monoclinic ordered Hf0.5Zr0.5GeO4 in C2/m was studied in MACE-MPA-0 (machine-learned potential), where its bulk elastic modulus equals 195 GPa. CaMn3SiGe3O12 in R-3 was studied in PET-OMat-S (machine-learned potential) (remark: not the ground state), where its bulk elastic modulus equals 188 GPa. tetragonal GaCuCl4 in I-4 was studied in PET-MAD-S 1.6 (machine-learned potential), where its bulk elastic modulus equals 11 GPa. Within DFT-PBEsol, rhombohedral NiAlO3 in R3c (in the TiNiO3 lattice) is found to have a bulk elastic modulus of 132 GPa. Co4PdNi in Amm2 was studied in MACE-MPA-0 (machine-learned potential), where its bulk elastic modulus equals 190 GPa. orthorhombic Al3Ti5 in Cmmm was studied in EAM (force field), where its bulk elastic modulus equals 77 GPa. tetragonal NiFe4Ti5 in P4/mmm was studied in DFT-PBEsol, where its bulk elastic modulus equals 202 GPa. Within r2SCAN+D3(BJ), Ca2PbCl6 in P-31m is found to have a bulk elastic modulus of 18 GPa. Within SevenNet-0 (machine-learned potential), rhombohedral Y8Te3 in R-3m is found to have a bulk elastic modulus of 49 GPa. Within DFT (r2SCAN), tetragonal Ir4MoHf5 in P4/mmm is found to have a bulk elastic modulus of 207 GPa. monoclinic MoMnO4 in C2/c was studied in rVV10 (remark: not the ground state), where its bulk elastic modulus equals 60 GPa. hexagonal CrMoRu2N4 in P-6m2 was studied in SevenNet-l3i5 (machine-learned potential), where its bulk elastic modulus equals 398 GPa. Within MACE-MPA-0 (machine-learned potential), tetragonal GaHg2NaO4 in I-42m is found to have a bulk elastic modulus of 69 GPa. trigonal Fr3HI2 in P-3m1 was studied in DFT-PBEsol, where its bulk elastic modulus equals 9 GPa. Within DFT-PBEsol, tetragonal Al2CaTe4 in I422 is found to have a bulk elastic modulus of 31 GPa. Within PET-OMat-S (machine-learned potential), orthorhombic CuMnY2Si4 in Amm2 is found to have a bulk elastic modulus of 102 GPa. cubic CoVSi in F-43m was studied in DFT-PBEsol, where its bulk elastic modulus equals 211 GPa. orthorhombic ordered Cd0.75Hg0.25S0.5Te0.5 in Pmm2 was studied in Stillinger-Weber (force field), where its bulk elastic modulus equals 49 GPa. Within PET-OMat-S (machine-learned potential), TlInMnSnI6 in R3 is found to have a bulk elastic modulus of 17 GPa. Within rVV10, chlorothiazide (C7H6ClN3O4S2) in P1 (remark: doubtful: the cell isn't fully relaxed) is found to have a bulk elastic modulus of 20 GPa. Within PET-OMat-S (machine-learned potential), cubic Ti3Ge in Pm-3n is found to have a bulk elastic modulus of 115 GPa. Within MACE-MPA-0 (machine-learned potential), Au7Ag2In2 in C2/m is found to have a bulk elastic modulus of 88 GPa. Within PET-OMat-S (machine-learned potential), rhombohedral ordered BaIn0.5Al0.5 in R3m is found to have a bulk elastic modulus of 8 GPa. Within N12, tetragonal Zn2CuV in P4/mmm (remark: not the ground state) is found to have a bulk elastic modulus of 113 GPa. Within PET-OMat-S (machine-learned potential), orthorhombic AlRhCo3Ti3 in C2221 is found to have a bulk elastic modulus of 156 GPa. Within hybrid DFT (HSE06), ZrGe2 in P6222 is found to have a bulk elastic modulus of 124 GPa. Within PET-OMAD-S (machine-learned potential), rhombohedral Mo2Al2WC5 in R3m is found to have a bulk elastic modulus of 260 GPa. Within MACE-MPA-0 (machine-learned potential), cubic AlFeRuMn in F-43m (remark: not the ground state) is found to have a bulk elastic modulus of 181 GPa. Within PET-OMat-S (machine-learned potential), orthorhombic CaCs2ClI3 in Immm is found to have a bulk elastic modulus of 12 GPa. Within DFT-PBEsol, MgCd2Te3 in Imm2 is found to have a bulk elastic modulus of 40 GPa. Co7PtNi2 in P3m1 was studied in MACE-MPA-0 (machine-learned potential), where its bulk elastic modulus equals 201 GPa. Within DFT-PBEsol, rhombohedral IrCdF6 in R-3 (in the HgIrF6 lattice) is found to have a bulk elastic modulus of 22 GPa.